Relaxed structures from a DFT study of interstitial Li at the P core of the 90° Shockley partial in GaP (F-43m)

They can include metastable forms and reference structures, such as a clean host or a free molecule. Learned potentials proposed many of the starting structures, and made any amorphous part.

The defect in the dipole's cell (Ga288LiP288, charge -1), relaxed in r2SCAN:
577
Lattice="18.8726 -18.9398 0.0166 21.1277 18.9398 -0.0294 0 0 15.4207" pbc="T T T"
Ga 21.838 -15.372 0.01
P 21.743 -13.008 0.008
P 10.544 -9.874 0.012
P 17.262 -9.87 0.007
P 23.922 -9.826 0.007
Ga 19.496 -9.076 0.008
P 19.538 -6.712 0.012
P 26.172 -6.694 0.013
Ga 8.263 -5.872 0.012
Ga 15.094 -5.908 0.002
Ga 21.768 -5.914 0.012
Ga 28.393 -5.931 0.029
P 34.873 -3.681 0.005
P 21.886 -3.551 0.016
P 28.486 -3.564 0.048
P 8.177 -3.512 0.011
P 15.222 -3.546 0.001
Ga 17.491 -2.761 0.009
Ga 3.663 -2.748 0.009
Ga 24.113 -2.749 0.017
P 17.818 -0.411 0.009
P 24.382 -0.389 0.02
Ga 1.067 0.4 0.011
Ga 7.593 0.399 0.047
Ga 20.045 0.402 0
Ga 26.605 0.435 0.026
P 20.316 2.758 0.008
P 26.991 2.767 0.025
P 13.802 2.889 -0.003
Ga 15.994 3.605 0.006
Ga 22.552 3.566 0.012
P 16.066 5.946 0.009
P 22.668 5.927 0.005
P 29.385 5.872 0.03
Ga 18.271 6.718 0.003
Ga 24.903 6.719 0.011
Ga 31.64 6.666 -0.003
P 11.664 9.063 -0.01
P 18.295 9.068 0.002
P 24.946 9.083 -0.001
Ga 13.876 9.819 0.022
Ga 20.502 9.867 -0.005
Ga 27.182 9.876 0.005
P 20.47 12.225 -0.014
P 27.162 12.243 -0.011
Ga 16.065 12.926 -0.003
Ga 22.681 13.024 -0.016
P 22.578 15.383 -0.027
Ga 18.156 16.127 -0.017
P 3.312 -0.394 0.065
Ga 29.29 3.484 0.095
P 13.859 12.161 0.055
Ga 30.718 -2.842 0.199
Ga 13.379 0.589 0.239
P 31.295 -0.575 0.764
Ga 11.156 0.59 1.298
P 33.366 -0.635 1.66
P 11.77 -3.429 1.789
P 10.541 2.835 1.828
P 16.306 -16.182 1.921
Ga 18.526 -15.372 1.929
P 18.415 -13.014 1.931
P 25.034 -12.973 1.916
Ga 13.893 -12.267 1.933
Ga 20.635 -12.222 1.933
P 13.899 -9.877 1.928
P 20.607 -9.862 1.934
P 27.215 -9.849 1.921
Ga 16.145 -9.076 1.937
Ga 22.823 -9.062 1.936
Ga 29.437 -9.128 1.933
Ga 9.431 -9.029 1.945
P 29.437 -6.796 1.942
P 16.189 -6.703 1.943
P 22.857 -6.705 1.938
P 9.448 -6.631 1.934
Ga 18.437 -5.918 1.942
Ga 25.076 -5.925 1.937
Ga 11.708 -5.817 1.872
P 25.168 -3.565 1.938
P 4.831 -3.521 1.944
Ga 33.777 -2.949 1.937
Ga 20.807 -2.751 1.944
Ga 27.382 -2.798 1.947
Ga 14.121 -2.7 1.909
P 27.665 -0.438 1.908
Ga 23.31 0.421 1.939
Ga 37.813 0.405 1.912
P 4.065 2.769 1.919
P 17.028 2.755 1.934
P 23.646 2.772 1.947
Ga 32.797 3.417 1.916
Ga 6.234 3.619 1.89
Ga 19.239 3.553 1.939
Ga 12.704 3.675 1.903
P 32.772 5.826 1.909
P 19.35 5.913 1.932
P 26.022 5.928 1.945
P 12.754 6.002 1.928
Ga 14.971 6.715 1.935
Ga 21.567 6.719 1.933
Ga 8.361 6.752 1.877
P 14.983 9.055 1.945
P 21.609 9.081 1.926
P 28.321 9.079 1.934
Ga 17.189 9.832 1.934
Ga 23.831 9.883 1.926
P 17.163 12.178 1.932
P 23.812 12.247 1.916
Ga 19.356 12.992 1.92
Ga 26.04 13.055 1.919
P 19.263 15.348 1.909
Ga 21.446 16.167 1.904
P 21.154 18.529 1.914
Ga 31.641 -6.057 2.029
P 18.561 -3.554 1.95
Ga 7.062 -2.677 1.977
P 14.626 -0.384 1.983
P 21.075 -0.394 1.952
Ga 4.456 0.414 1.978
Ga 16.822 0.392 1.962
P 30.441 2.648 2.031
Ga 25.914 3.563 1.97
Ga 28.283 6.691 1.965
P 31.607 -3.73 2.146
P 6.741 -0.321 2.099
Ga 29.865 0.321 2.362
P 11.309 -0.347 3.524
Ga 34.338 0.364 3.665
Ga 12.786 -9.03 3.85
P 12.81 -6.636 3.833
Ga 10.755 -2.641 3.77
P 36.635 -0.421 3.753
Ga 1.098 0.408 3.848
Ga 26.595 0.385 3.801
P 34.04 2.72 3.807
P 13.729 2.766 3.82
P 7.273 2.896 3.84
Ga 36.283 3.544 3.811
Ga 9.469 3.666 3.773
P 9.458 6.005 3.8
Ga 31.662 6.675 3.846
P 20.466 12.211 3.846
P 27.217 12.303 3.842
Ga 22.674 13.015 3.842
P 22.569 15.373 3.833
Ga 18.144 16.161 3.819
P 19.64 -16.173 3.858
Ga 21.846 -15.372 3.865
P 15.057 -13.029 3.854
P 21.737 -13.015 3.862
Ga 17.292 -12.232 3.858
Ga 23.942 -12.221 3.858
P 10.551 -9.867 3.866
P 17.272 -9.866 3.86
P 23.904 -9.869 3.861
Ga 19.503 -9.076 3.862
Ga 26.114 -9.102 3.854
P 26.118 -6.762 3.865
P 19.546 -6.713 3.864
Ga 28.34 -6.076 3.867
Ga 15.077 -5.877 3.869
Ga 21.772 -5.913 3.865
Ga 8.337 -5.767 3.868
P 28.327 -3.756 3.86
P 21.892 -3.553 3.866
P 34.868 -3.644 3.873
P 15.173 -3.506 3.881
P 8.361 -3.354 3.873
Ga 3.646 -2.756 3.863
Ga 24.118 -2.757 3.864
Ga 17.464 -2.743 3.878
P 3.32 -0.398 3.866
P 17.795 -0.394 3.936
P 24.375 -0.399 3.858
Ga 13.518 0.387 3.893
Ga 20.037 0.405 3.904
P 27.047 2.727 3.888
P 20.319 2.761 3.87
Ga 15.937 3.539 3.855
Ga 22.553 3.572 3.871
P 16.036 5.898 3.86
P 22.675 5.936 3.862
P 29.407 5.865 3.905
Ga 18.248 6.687 3.859
Ga 24.911 6.738 3.865
Ga 11.664 6.752 3.854
P 18.285 9.041 3.857
P 11.661 9.085 3.861
P 24.965 9.109 3.853
Ga 13.887 9.796 3.882
Ga 20.492 9.853 3.854
Ga 27.207 9.918 3.853
P 13.879 12.127 3.913
Ga 16.062 12.944 3.862
Ga 29.381 3.471 3.96
Ga 30.456 -2.925 4.067
Ga 7.73 0.591 4.099
P 29.864 -0.62 4.63
Ga 9.946 0.584 5.166
P 27.81 -0.591 5.565
P 33.467 -0.468 5.632
Ga 37.745 0.395 5.694
P 10.511 2.832 5.685
Ga 8.365 6.744 5.744
P 19.255 15.366 5.749
P 21.136 18.543 5.732
P 16.293 -16.182 5.772
Ga 18.517 -15.381 5.785
P 18.411 -13.019 5.789
P 25.032 -12.971 5.799
Ga 13.937 -12.217 5.783
Ga 20.632 -12.228 5.791
P 20.602 -9.866 5.792
P 27.217 -9.851 5.783
P 13.921 -9.843 5.775
Ga 16.163 -9.061 5.787
Ga 22.817 -9.071 5.788
Ga 29.433 -9.108 5.808
Ga 9.433 -9.027 5.793
P 29.432 -6.771 5.816
P 16.206 -6.696 5.784
P 22.847 -6.715 5.794
P 9.448 -6.632 5.795
Ga 31.647 -6.052 5.847
Ga 25.065 -5.95 5.795
Ga 18.452 -5.914 5.792
Ga 11.705 -5.818 5.78
P 18.581 -3.554 5.792
P 25.138 -3.597 5.799
P 4.809 -3.545 5.783
P 11.758 -3.427 5.78
Ga 27.352 -2.902 5.78
Ga 20.828 -2.751 5.798
Ga 33.747 -2.836 5.766
Ga 7.026 -2.691 5.783
Ga 14.078 -2.678 5.831
P 21.141 -0.398 5.808
Ga 4.305 0.407 5.822
Ga 23.371 0.421 5.799
P 4.058 2.774 5.783
P 17.002 2.754 5.794
P 23.659 2.776 5.793
Ga 19.225 3.546 5.791
Ga 32.914 3.534 5.776
Ga 6.236 3.621 5.789
Ga 12.712 3.583 5.755
Ga 25.924 3.561 5.786
P 12.741 5.938 5.771
P 19.342 5.908 5.789
P 26.026 5.93 5.788
P 32.834 5.906 5.767
Ga 14.957 6.685 5.79
Ga 21.56 6.714 5.785
Ga 28.279 6.716 5.802
P 14.982 9.027 5.802
P 21.605 9.074 5.781
P 28.319 9.097 5.782
Ga 17.187 9.818 5.783
Ga 23.827 9.875 5.778
P 17.168 12.167 5.777
P 23.805 12.236 5.769
Ga 19.354 13.003 5.768
Ga 26.03 13.039 5.764
Ga 21.443 16.179 5.755
P 31.62 -3.716 5.905
P 6.489 -0.377 5.857
Ga 16.659 0.402 5.854
P 30.677 2.702 5.884
P 14.368 -0.325 5.954
Ga 31.326 0.399 6.139
P 9.796 -0.369 7.373
Ga 34.542 0.349 7.547
Ga 10.403 -2.662 7.618
P 36.757 -0.427 7.647
Ga 26.842 0.398 7.645
Ga 9.485 3.637 7.629
P 19.632 -16.173 7.717
Ga 21.837 -15.372 7.722
P 15.062 -13.019 7.713
P 21.741 -13.008 7.72
Ga 17.295 -12.223 7.719
Ga 23.938 -12.18 7.715
P 10.554 -9.857 7.723
P 17.272 -9.856 7.719
P 23.918 -9.829 7.718
Ga 12.797 -9.051 7.707
Ga 19.505 -9.068 7.722
Ga 26.136 -9.057 7.711
P 12.84 -6.672 7.688
P 19.548 -6.704 7.725
P 26.164 -6.703 7.724
Ga 8.265 -5.87 7.723
Ga 15.101 -5.9 7.715
Ga 21.778 -5.908 7.726
Ga 28.384 -5.945 7.743
P 34.858 -3.657 7.674
P 28.45 -3.58 7.741
P 8.179 -3.51 7.723
P 15.227 -3.54 7.714
P 21.905 -3.544 7.728
Ga 17.498 -2.757 7.724
Ga 3.664 -2.746 7.721
Ga 24.139 -2.746 7.728
P 17.826 -0.407 7.725
P 24.536 -0.396 7.663
Ga 1.064 0.403 7.721
Ga 20.057 0.402 7.718
P 34.067 2.7 7.688
P 7.325 2.784 7.696
P 20.317 2.759 7.718
P 27.092 2.75 7.68
P 13.799 2.89 7.71
Ga 29.402 3.498 7.749
Ga 15.989 3.608 7.721
Ga 22.552 3.567 7.713
Ga 36.291 3.553 7.686
P 16.063 5.948 7.723
P 22.667 5.928 7.713
P 29.414 5.886 7.715
P 9.453 5.979 7.667
Ga 11.663 6.725 7.697
Ga 18.268 6.718 7.716
Ga 24.904 6.719 7.71
Ga 31.668 6.688 7.696
P 11.661 9.065 7.712
P 18.295 9.067 7.714
P 24.947 9.084 7.706
Ga 13.881 9.797 7.727
Ga 20.501 9.87 7.706
Ga 27.18 9.884 7.707
P 13.869 12.133 7.75
P 20.471 12.228 7.698
P 27.163 12.249 7.698
Ga 16.059 12.937 7.692
Ga 22.681 13.027 7.696
P 22.579 15.386 7.684
Ga 18.141 16.146 7.675
P 3.31 -0.392 7.776
Ga 7.595 0.399 7.76
Ga 30.686 -2.905 7.887
Ga 13.376 0.591 7.954
P 31.309 -0.61 8.299
Ga 11.155 0.591 9.012
P 33.348 -0.61 9.321
P 11.772 -3.427 9.502
P 10.54 2.836 9.541
P 16.309 -16.181 9.635
Ga 18.525 -15.372 9.646
P 18.417 -13.012 9.646
P 25.035 -12.969 9.629
Ga 13.9 -12.261 9.641
Ga 20.637 -12.219 9.647
P 13.904 -9.871 9.641
P 20.612 -9.857 9.647
P 27.214 -9.842 9.636
Ga 16.149 -9.071 9.649
Ga 22.828 -9.055 9.65
P 9.45 -6.628 9.646
Ga 11.71 -5.814 9.584
Ga 33.776 -2.931 9.609
Ga 14.122 -2.698 9.62
P 21.143 -0.392 9.64
P 27.738 -0.424 9.636
Ga 23.411 0.41 9.603
Ga 37.771 0.4 9.593
P 4.066 2.771 9.631
P 17.028 2.757 9.646
P 23.67 2.767 9.628
Ga 32.808 3.414 9.611
Ga 25.939 3.544 9.616
Ga 6.234 3.622 9.602
Ga 19.24 3.555 9.647
Ga 12.703 3.676 9.616
P 32.783 5.827 9.615
P 19.35 5.915 9.643
P 26.032 5.917 9.628
P 12.753 6.003 9.642
Ga 14.97 6.718 9.65
Ga 21.567 6.72 9.641
Ga 28.283 6.709 9.637
Ga 8.361 6.758 9.592
P 21.609 9.082 9.635
P 28.321 9.091 9.631
Ga 17.186 9.838 9.639
Ga 23.832 9.882 9.633
P 17.157 12.186 9.63
P 23.812 12.247 9.626
Ga 19.35 13 9.623
Ga 26.039 13.055 9.63
P 19.25 15.356 9.605
Ga 21.435 16.171 9.607
P 21.125 18.532 9.605
Ga 29.431 -9.11 9.654
Ga 9.434 -9.024 9.654
P 29.431 -6.773 9.668
P 16.196 -6.698 9.655
P 22.868 -6.697 9.652
Ga 31.652 -6.088 9.714
Ga 18.445 -5.913 9.654
Ga 25.088 -5.911 9.652
P 4.83 -3.521 9.656
P 18.577 -3.548 9.661
P 25.197 -3.549 9.655
Ga 27.419 -2.779 9.673
Ga 7.061 -2.676 9.689
Ga 20.828 -2.747 9.655
P 14.627 -0.383 9.694
Ga 4.455 0.415 9.688
Ga 16.822 0.394 9.673
P 30.455 2.685 9.706
P 14.981 9.058 9.661
P 31.637 -3.777 9.799
P 6.74 -0.321 9.81
Ga 29.946 0.356 9.917
P 11.309 -0.347 11.236
P 12.81 -6.639 11.545
Ga 10.754 -2.641 11.481
P 36.641 -0.43 11.456
Ga 34.317 0.292 11.471
Ga 1.081 0.406 11.544
Ga 26.643 0.417 11.541
P 34.016 2.665 11.511
P 13.731 2.766 11.53
Ga 36.261 3.52 11.524
Ga 9.469 3.669 11.485
P 9.459 6.008 11.511
Ga 31.657 6.67 11.541
Ga 22.67 13.015 11.55
P 22.561 15.373 11.538
Ga 18.138 16.159 11.524
P 19.643 -16.172 11.57
Ga 21.848 -15.368 11.578
P 15.045 -13.049 11.565
P 21.743 -13.008 11.574
Ga 17.282 -12.241 11.572
Ga 23.948 -12.206 11.57
P 10.55 -9.871 11.577
P 17.269 -9.873 11.572
P 23.92 -9.848 11.574
Ga 19.502 -9.076 11.574
Ga 26.13 -9.063 11.569
Ga 12.785 -9.034 11.561
P 19.551 -6.712 11.576
P 26.154 -6.712 11.581
Ga 28.37 -5.964 11.596
Ga 15.077 -5.878 11.58
Ga 21.78 -5.907 11.578
Ga 8.336 -5.768 11.58
P 28.43 -3.616 11.601
P 34.863 -3.643 11.561
P 15.176 -3.507 11.59
P 21.912 -3.546 11.58
P 8.359 -3.355 11.584
Ga 3.638 -2.758 11.571
Ga 17.468 -2.743 11.584
Ga 24.146 -2.749 11.585
P 3.308 -0.399 11.569
P 17.813 -0.394 11.633
P 24.416 -0.389 11.566
Ga 13.518 0.388 11.603
Ga 20.065 0.402 11.588
P 20.33 2.759 11.57
P 27.017 2.764 11.576
P 7.274 2.897 11.551
Ga 15.939 3.543 11.567
Ga 29.307 3.548 11.578
Ga 22.568 3.563 11.562
P 16.037 5.903 11.574
P 22.681 5.929 11.563
P 29.388 5.914 11.587
Ga 18.248 6.692 11.569
Ga 24.919 6.727 11.558
Ga 11.664 6.758 11.566
P 18.282 9.048 11.564
P 11.661 9.093 11.573
P 24.967 9.1 11.556
Ga 13.884 9.812 11.598
Ga 20.49 9.855 11.562
Ga 27.207 9.913 11.56
P 13.872 12.143 11.63
P 20.46 12.214 11.552
P 27.217 12.3 11.552
Ga 16.057 12.953 11.56
Ga 30.613 -2.821 11.7
P 31.078 -0.535 11.732
Ga 7.729 0.591 11.809
Ga 9.945 0.585 12.877
Ga 29.749 0.407 13.265
Ga 37.751 0.375 13.398
P 10.512 2.832 13.394
Ga 32.862 3.457 13.444
P 21.144 18.539 13.441
P 16.287 -16.201 13.479
Ga 18.512 -15.387 13.495
P 18.409 -13.024 13.499
P 25.035 -12.967 13.509
Ga 13.902 -12.266 13.491
Ga 20.631 -12.226 13.502
P 13.9 -9.878 13.485
P 20.607 -9.862 13.503
P 27.222 -9.84 13.493
Ga 16.147 -9.082 13.496
Ga 22.824 -9.057 13.499
Ga 29.434 -9.088 13.514
Ga 9.43 -9.032 13.504
P 16.197 -6.712 13.494
P 22.863 -6.698 13.507
P 29.44 -6.749 13.525
P 9.446 -6.636 13.505
Ga 18.444 -5.923 13.5
Ga 25.084 -5.912 13.51
Ga 11.704 -5.821 13.49
P 18.576 -3.561 13.499
P 25.192 -3.552 13.523
P 4.805 -3.548 13.491
P 11.758 -3.429 13.489
Ga 20.823 -2.756 13.502
Ga 27.421 -2.801 13.531
Ga 33.813 -2.848 13.505
Ga 7.022 -2.692 13.492
Ga 14.079 -2.679 13.538
P 33.511 -0.552 13.453
P 21.13 -0.401 13.507
P 27.618 -0.428 13.533
Ga 4.298 0.406 13.527
Ga 23.356 0.422 13.498
P 4.06 2.775 13.492
P 17.009 2.753 13.5
P 23.648 2.775 13.501
Ga 19.235 3.544 13.495
Ga 6.237 3.624 13.499
Ga 12.714 3.583 13.464
Ga 25.902 3.574 13.503
P 32.773 5.841 13.478
P 12.744 5.938 13.478
P 19.347 5.907 13.495
P 26.018 5.936 13.498
Ga 14.956 6.694 13.502
Ga 21.567 6.709 13.491
Ga 28.27 6.713 13.52
Ga 8.367 6.752 13.453
P 14.978 9.04 13.518
P 21.606 9.071 13.487
P 28.316 9.093 13.496
Ga 17.185 9.825 13.492
Ga 23.829 9.868 13.485
P 17.16 12.173 13.484
P 23.803 12.231 13.476
Ga 19.349 13.001 13.478
Ga 26.028 13.034 13.474
P 19.249 15.36 13.459
Ga 21.437 16.175 13.464
Ga 31.645 -6 13.569
P 31.646 -3.67 13.623
P 6.484 -0.377 13.565
Ga 16.668 0.4 13.553
P 30.409 2.693 13.557
P 14.374 -0.327 13.659
Li 32.08 1.042 14.568
P 9.794 -0.37 15.082
Ga 10.402 -2.663 15.327
Ga 34.638 0.252 15.292
Ga 9.486 3.638 15.338
P 19.633 -16.176 15.425
P 15.041 -13.046 15.423
Ga 17.281 -12.239 15.426
Ga 23.94 -12.177 15.424
Ga 12.788 -9.065 15.416
Ga 26.139 -9.05 15.419
P 12.835 -6.683 15.397
P 36.844 -0.444 15.397
P 34.023 2.643 15.404
P 7.326 2.784 15.405
Ga 36.276 3.524 15.382
P 9.455 5.98 15.374
Ga 11.666 6.725 15.402
